Calculated properties

CeCsSiS4 (Pnma) was studied in r2SCAN+rVV10, where its EFG tensor eigenvalue Vzz for Cs equals 6.74 ×10²¹ V/m², its cesium electric field gradient (EFG) asymmetry parameter equals 0.20, its absolute value of the nuclear quadrupole coupling constant of cesium equals 0.559 MHz, its highest ν_NQR(Cs) equals 0.119 MHz, its EFG tensor eigenvalue Vzz for Si equals -1.06 ×10²¹ V/m² and its silicon electric field gradient (EFG) asymmetry parameter equals 0.28. Cd2ZrF8·6H2O (C2/c) was studied in r2SCAN+rVV10, where its modulus of rigidity (G) equals 17.5 GPa, its modulus of elasticity equals 47.2 GPa, its Poisson ratio equals 0.34, its ρ equals 3.52 g/cm³, its bulk modulus equals 50.2 GPa and its universal anisotropic index equals 0.26. Experiment gives it a density of 3.3 g/cm³. La2MnCrO6 (P21/c) was studied in r2SCAN+U shifted to the HSE06 gap, where its computed absorption threshold measured from the band-gap energy equals 0.52 eV, its E_onset (direct absorption, α = 10/μm) equals 3.35 eV, its optical absorption coefficient for vertical transitions at a wavelength of 589 nm equals 0.00 per μm and its ideal solar cell efficiency for a 0.5 μm thick absorber with direct absorption only equals 8.6 %. BiGaPd6 (P4/mmm) was studied in r2SCAN, where its unscreened Drude ħω_p equals 2.12 eV, its smallest principal value of unscreened ħω_p equals 2.04 eV, its −ε1/ε2 at 633 nm equals 0.12, its solar absorptance at zero transmittance equals 36 %, its light transmittance τv of a 10 nm layer equals 12 % and its bandwidth of hyperbolic dispersion equals 0.00 eV. TiGaAl2 (I4/mmm) was studied in r2SCAN, where its volume equals 15.6 Å3/atom. NiPd2Se6 (C2/m) was studied in r2SCAN+rVV10, where its ε″ (interband, 0.5 eV) equals 14, its ε″ (interband, 0.75 eV) equals 12, its ε″ (interband, 1 eV) equals 22, its ε″ (interband, 1.25 eV) equals 29, its ε″ (interband, 1.5 eV) equals 28 and its ε″ (interband, 2 eV) equals 24. Ga4IrSr (Pmma) was studied in r2SCAN, where its C_abs/V of a small sphere in water (400–700 nm) equals 12 μm²/μm³ and its C_abs/V of a small sphere in water (700–1350 nm) equals 4.5 μm²/μm³. platinum monosulfide (P42/m) was studied in r2SCAN, where its mean Bader atomic volume of platinum equals 18.7 Å3 and its mean Bader atomic volume of sulfur equals 15.7 Å3. MgCu3Ba2F14 (P-1) was studied in r2SCAN, where its ratio of bulk to shear moduli (K/G) equals 2.57, its longitudinal elastic wave velocity (vl) equals 4.59 km/s, its transverse sound velocity equals 2.32 km/s, its average elastic wave velocity vm equals 2.60 km/s, its Debye characteristic temperature equals 333 K and its minimum phonon thermal conductivity equals 0.95 W/m-K. Cs2SiSe3 (C2/m) was studied in r2SCAN+rVV10, where its formation energy equals -1.19 eV atom⁻¹. Pt2Rh4Nb (P1) was studied in r2SCAN, where its maximum ρλ over the transport axes equals 18.6 ×10⁻¹⁶ Ω m². Within r2SCAN, In2PdMg2 (I41/amd) is found to have a Re(ε) at 633 nm of -19 and an ε2 at 633 nm of 16. FeV3 (Pm-3n) was studied in r2SCAN, where its intraband plasma frequency equals 2.60 eV, its root-mean-square Fermi velocity equals 1.84 ×10⁵ m/s and its λ × ρ0 equals 14.5 ×10⁻¹⁶ Ω m². RuRhO4 (Cmmm) was studied in r2SCAN, where its mean Bader atomic volume of rhodium equals 11.0 Å3, its mean Bader atomic volume of ruthenium equals 10.3 Å3 and its mean Bader atomic volume of oxygen equals 10.3 Å3. Li3In(PO4)2 (C2/m) was studied in r2SCAN, where its EFG tensor eigenvalue Vzz for In equals 5.03 ×10²¹ V/m², its indium electric field gradient (EFG) asymmetry parameter equals 0.73, its absolute value of the nuclear quadrupole coupling constant of indium equals 93.8 MHz, its highest ν_NQR(In) equals 14.9 MHz, its EFG tensor eigenvalue Vzz for P equals -2.63 ×10²¹ V/m² and its phosphorus electric field gradient (EFG) asymmetry parameter equals 0.08. ZnBaNa2Sb2 (Pmc21) was studied in r2SCAN+rVV10, where its ⟨q_Bader⟩(Na) equals 0.80 e, its ⟨q_Bader⟩(Ba) equals 1.24 e, its ⟨q_Bader⟩(Zn) equals 0.17 e and its ⟨q_Bader⟩(Sb) equals -1.51 e. Nb2Sr3Li6O11 (Pmma) was studied in r2SCAN, where its ratio of bulk to shear moduli (K/G) equals 1.75, its longitudinal elastic wave velocity (vl) equals 6.42 km/s, its transverse sound velocity equals 3.65 km/s, its average elastic wave velocity vm equals 4.06 km/s, its Debye characteristic temperature equals 534 K and its minimum phonon thermal conductivity equals 1.5 W/m-K. Within r2SCAN+rVV10 shifted to the HSE06 gap, Dy3CeRb4S8 (R-3m) (remark: 4f levels left out) is found to have an E_onset (direct absorption, α = 1/μm) of 5.24 eV, a computed absorption threshold measured from the band-gap energy of 2.42 eV, an E_onset (direct absorption, α = 10/μm) of 5.44 eV, an optical absorption coefficient for vertical transitions at a wavelength of 589 nm of 0.00 per μm and an ideal solar cell efficiency for a 0.5 μm thick absorber with direct absorption only of 2.7 %. Within r2SCAN+rVV10, KCaSbI6 (P312) is found to have a computed Eg (direct) of 2.73 eV and a computed Eg (with SOC) of 2.35 eV. Sn2MgY (I-42m) was studied in r2SCAN, where its unscreened Drude ħω_p equals 2.38 eV, its smallest principal value of unscreened ħω_p equals 2.04 eV, its lowest plasmon excitation energy equals 13.69 eV, its solar absorptance at zero transmittance equals 41 %, its light transmittance τv of a 10 nm layer equals 15 % and its bandwidth of hyperbolic dispersion equals 0.00 eV. Within HSE06, LaVN2 (C2) is found to have a computed VBM–CBM gap of 0.00 eV. Within r2SCAN, lanthanum indium oxide (Imma) is found to have an energy spacing of the two uppermost valence bands of 0.16 eV. Within r2SCAN, V4RhS8 (P-1) is found to have a ⟨q_Bader⟩(Rh) of 0.57 e, a ⟨q_Bader⟩(V) of 1.53 e and a ⟨q_Bader⟩(S) of -0.84 e. Within r2SCAN, Ca2RhZn2 (Immm) is found to have a mean Bader atomic volume of calcium of 15.2 Å3, a mean Bader atomic volume of rhodium of 32.1 Å3 and a mean Bader atomic volume of zinc of 22.3 Å3. Ag2BaGe2 (I4/mmm) was studied in r2SCAN, where its Ba 5d projected DOS at the Fermi level (states/eV per Ba atom) equals 0.34, its Ag 4d projected DOS at the Fermi level (states/eV per Ag atom) equals 0.074, its Ge 4s projected DOS at the Fermi level (states/eV per Ge atom) equals 0.038 and its Ge 4p projected DOS at the Fermi level (states/eV per Ge atom) equals 0.51. GaRb2CsO3 (C2/m) was studied in r2SCAN, where its absolute value of the nuclear quadrupole coupling constant of gallium equals 36.4 MHz and its highest ν_NQR(Ga) equals 18.4 MHz. Cs2Ag2ZrS4 (P42/mcm) was studied in r2SCAN+rVV10, where its computed Eg (direct) equals 2.92 eV. Within r2SCAN, GdCaNaF6 (P3) is found to have a mean Bader atomic volume of sodium of 8.4 Å3, a mean Bader atomic volume of calcium of 11.0 Å3, a mean Bader atomic volume of gadolinium of 13.2 Å3 and a mean Bader atomic volume of fluorine of 13.2 Å3. C18H17ClO2S (P-1) was studied in r2SCAN+rVV10 shifted to the HSE06 gap, where its principal refractive index at 589 nm (axis inclined 42° to c) equals 1.71, its n (λ = 589 nm, E at 44° to b) equals 1.87 and its principal refractive index at 589 nm (29° from a) equals 2.01. KBa2TeO6 (P21/c) was studied in r2SCAN, where its magnetization equals 0.069 T and its electron spin polarisation at εF equals -100 %. Within r2SCAN, Ag2YLa2 (P21/m) is found to have an ε″ (interband, 3 eV) of 8.0 and an ε″ (interband, 5 eV) of 4.3. Ce3CBi (Pm-3m) was studied in r2SCAN, where its formation energy equals -0.63 eV atom⁻¹.